r2SCAN run on low-density a-InGaZnO4 model with ρ = 5.24 g·cm⁻³, O atom (bonded to 1 In, 1 Ga and 1 Zn; 3.00 Å from the defect) at an O vacancy (charge +2; the missing O was bonded to 1 In, 1 Ga and 2 Zn; nearest metals In at 2.3 Å, Zn at 2.4 Å, Zn at 2.5 Å, Ga at 2.8 Å and Zn at 3.4 Å) (remark: such values missed their lab check; a learned potential made the glass) finished: quadrupole coupling C_Q of ¹⁷O = 5.61 MHz, field-gradient asymmetry η = 0.51